HSE06 on r2SCAN+rVV10 geometries predicts that a freestanding HfO$_2$ membrane with (100) faces and 6 cation layers, derived from the antipolar orthorhombic Pbca polymorph (clean (2×1) slab, indexed to a 10.0 Å × 5.2 Å × 5.0 Å cell) (remark: not checked against measurements) has a γ$_{surf}$ (mean of both faces) of 1.75 J/m2, an energy with respect to the bulk monoclinic (P21/c) phase of 538.0 meV per cation, a bulk energy of the parent phase with respect to monoclinic P21/c bulk of 57.8 meV per cation and a magnitude of the vacuum-level offset between the two faces of 0.00 eV.

r2SCAN on r2SCAN+rVV10 geometries predicts that a free-standing (100) film of 16 cation layers cut from tetragonal (P42/nmc) Hf0.5Zr0.5O2 (indexed on a 3.6 × 3.6 × 5.2 Å cell, Hf and Zr in alternate planes, bare) (remark: not checked against measurements) has a γ$_{surf}$ (mean of both faces) of 1.41 J/m2, an energy with respect to the bulk monoclinic (P21/c) phase of 317.0 meV per cation, a bulk energy of the parent phase with respect to monoclinic P21/c bulk of 113.7 meV per cation and a magnitude of the vacuum-level offset between the two faces of 0.00 eV.

r2SCAN on r2SCAN+rVV10 geometries gives a free-standing (110) slab of polar orthorhombic (Pca21) ZrO$_2$ with 8 cation layers (polar axis along c, each face with 1 extra O in peroxide form per 37 Å² surface cell) (remark: not checked against measurements) a γ$_{surf}$ (mean of both faces, relative to the crystal and free O2 at 0 K) of 1.67 J/m2, an energy measured from the monoclinic (P21/c) bulk and a reservoir of free O$_2$ at 0 K of 533.2 meV per cation, a bulk energy of the parent phase with respect to monoclinic P21/c bulk of 50.0 meV per cation, a peroxide formation energy per added O, referenced to the clean slab and O$_2$ (negative = exothermic) of 0.029 eV and a magnitude of the vacuum-level offset between the two faces of 0.01 eV.